r2SCAN gives the strontium copper sulfide SrCuS2 in Cmcm, no. 63 an a of 4.149 angstrom, a cell length b of 19.40 angstrom, a unit-cell edge length c of 4.582 angstrom, a theoretical density of 3.877 g cm⁻³, a mean distance to the closest neighbouring atom of 2.417 angstrom and a separation of the closest pair of atoms of 2.220 angstrom. HISS gives the calcium ruthenium silicide Ca2RuSi2 in C2/m, no. 12 a mean density of states in a window of roughly ±0.4 eV centred on E_F of 0.364 states/eV per atom. r2SCAN gives a substitutional Ga impurity at the Al site (site 1 of 5) in Al5InP4Sb2 in P3m1, no. 156 (1-in-15 replacement) an a of 4.060 angstrom, a unit-cell edge length c of 20.19 angstrom, an average bond length at the dopant site (4 nearest neighbors) of 2.435 angstrom and a ΔV_atom/V_atom of -0.014 %. r2SCAN predicts that a neutral vacancy on the Y sublattice (next to 4 Bi and 2 S) in yttrium bismuth sulfide Y5Bi4S in I4/m, no. 87 (periodic cell with 30 atoms) has a mean density of states in a window of roughly ±0.4 eV centred on E_F of 0.180 states/eV per atom.